Formula	Theory	Interface spacing [Å]
CoAl(110) on an orthorhombic perovskite-type NaTaO₃(001) substrate	r2SCAN+rVV10	1.35
V(110) on a pseudobrookite-type Ta₃N₅(110) substrate	r2SCAN+rVV10	1.08
Sr(111) on RuO2(110) (rutile structure)	r2SCAN+rVV10	1.04
Al(001) on a MnP-type PtSi(011) substrate	r2SCAN+rVV10	1.82
Ta(110) on a molybdenum disilicide-type WSi₂(001) substrate	r2SCAN+rVV10	1.56
CuZn(110) on a C(0001) (graphite type) substrate	r2SCAN+rVV10	3.56
Cu3Au(111) on YOF(0001) (rhombohedral oxyfluoride structure)	r2SCAN+rVV10	2.71
Pd(001) on a GeO₂(101) (rutile type) substrate	r2SCAN+rVV10	1.67